Simulation summary

hydroxylated α-cristobalite SiO₂(101) with 4.9 single silanols per nm², reaction O-MoCl4* + H2S → O-MoCl3(SH)* + HCl (co-reactant's ligand exchange; following O-H* + MoCl5 → O-MoCl4* + HCl; the grafted Mo is bonded to one O of the surface), lateral cell area of 1.63 nm² / transition-state theory on rev-vdW-DF2//r2SCAN+rVV10 (remark: r2SCAN+rVV10 missed its lab check on barriers; the products lie above the transition state) / log10 of the rate constant of crossing the barrier in s⁻¹ (from the adsorbed state, 300 °C) 6.8 / log10 of the rate constant of crossing the barrier in s⁻¹ (from the adsorbed state, 400 °C) 7.7
a-InGaZnO₄ (cooling rate 3 K/ps), Zn atom (neighbours O at 1.91, 1.92 and 1.96 Å; nearest metal In at 2.81 Å; 2.18 Å from the defect) at an O vacancy (charge +1; the missing O was bonded to 1 In, 1 Ga and 1 Zn; nearest metals In at 1.8 Å, Ga at 2.2 Å, Zn at 2.2 Å, Zn at 2.8 Å and Ga at 3.0 Å) / LAK on r2SCAN geometries (remark: a learned potential made the glass; it may ionize in a larger cell; this form is never the stable one in HSE06) / net s spin on the atom (in its PAW sphere) 0.029 electrons / net p spin on the atom (in its PAW sphere) 0.033 electrons / net d spin on the atom (in its PAW sphere) 0.012 electrons